{"formula": "monoclinic zirconium(IV) oxide", "case": "Ir-on-Zr substitution (Ir(Zr)), overall spin moment 1 μB when the defect charge is -2, 0 μB when it is -3", "xc": "HISS", "remark": "one charge is never the lowest (negative U); such barriers missed their lab check, and real ones can be far lower", "classical activation energy for electron capture at charge -2, from the CC diagram [eV]": 0.02, "Marcus electron-capture barrier, q = -2 [eV]": 0.03}
{"formula": "beta-trisilicon tetranitride", "sg": "P63/m, #176", "case": "Al–O complex (Al(Si)–O(N)), 3-coordinate N site, mean N–Si bond length 1.73 Å, spin-only moments 0 μB (charge 0) and 1 μB (charge -1)", "xc": "DFT-HSE06", "remark": "one charge is never the lowest (negative U); one vibration describes it poorly; such barriers missed their lab check, and real ones can be far lower", "classical hole capture barrier at charge -1 from the configuration coordinate diagram [eV]": 1.27}
{"formula": "gallium mononitride", "case": "Ge–N complex (Ge(Ga)–N(i)), overall spin moment 2 μB when the defect charge is +2, 1 μB when it is +1", "xc": "HISS", "remark": "the pair isn't bound at some charges; from an extrapolated curve; such barriers missed their lab check, and real ones can be far lower", "classical activation energy for electron capture at charge +2, from the CC diagram [eV]": 0.68}
{"formula": "alpha-aluminum(III) oxide", "sg": "R-3c, #167", "case": "Nb-on-Al substitution (Nb(Al)), overall spin moment 0 μB when the defect charge is +2, 1 μB when it is +1", "xc": "DD-r²SCAN", "remark": "such barriers missed their lab check, and real ones can be far lower", "classical hole capture barrier at charge +1 from the configuration coordinate diagram [eV]": 2.21, "nonradiative hole capture barrier in the Marcus approximation, charge state +1 before capture [eV]": 1.84}